Crystal, System, Method, Remark, "log10 of the net rate per site in s⁻¹ at 150 °C, ignoring competing reactions", "log10 of the net rate per site in s⁻¹ at 250 °C, ignoring competing reactions", "log10 of the net rate per site in s⁻¹ at 350 °C, ignoring competing reactions"
amorphous SiO2 with 4.1 OH/nm², "reaction RuCpEt(CO)2 → Ru(C5H5)Et(CO)* + CO (RuCpEt(CO)2 = dicarbonyl(cyclopentadienyl)(ethyl)ruthenium) at a full inhibitor layer of bis(dimethylamino)dimethylsilane (bound by SiMe2(NMe2)2 + H* → SiC4H12N* + C2H7N; 2.1 per nm²), less one molecule per cell,, 1.45 nm² periodic slab, gas held at 10 Pa", transition-state theory on ωB97M-V//r²SCAN+rVV10, "not checked against measurements; a product has no bond to the surface, and might desorb; from a constrained structure, not a true saddle; one patch of a glass that a learned potential made; the reference layer relaxed to a lower form; the slab has a lower form; with estimated vibrations", -17.8, -14.6, -12.4